Simulation summary

crystal  case  method  remark  quadrupole coupling C_Q of ⁶⁷Zn [MHz]
amorphous InGaZnO4 (a-InGaZnO4)  Zn atom (bonded to 5 O; 3.70 Å from the defect) at an O vacancy holding one H (charge +1; as H on metal; the missing O was bonded to 3 In and 1 Ga; nearest metals In at 2.1 Å, In at 2.2 Å, Ga at 2.3 Å, In at 2.3 Å and Ga at 3.3 Å)  HSE06 on r²SCAN geometries  such values missed their lab check; a learned potential made the glass  -8.9